Calculated properties

According to DD-PBE0 on HSE06 geometries, the complex formed by a nitrogen-on-boron antisite defect and nitrogen-site oxygen in h-BN (P63/mmc, no. 194) (at the measured lattice, charge 0, spin 1/2, about Cs symmetry, nucleus: B with 3 N at 1.44 to 1.45 Å, 3.25 Å from the atom with the most spin) has an isotropic ¹¹B hyperfine coupling a of -0.06 MHz, an axial ¹¹B hyperfine coupling b (A∥ = a + 2b) of 0.61 MHz, a quadrupole coupling eQVzz/h of ¹¹B of 3.74 MHz and a net spin on the atom (in its Voronoi cell) of 0.001 electrons.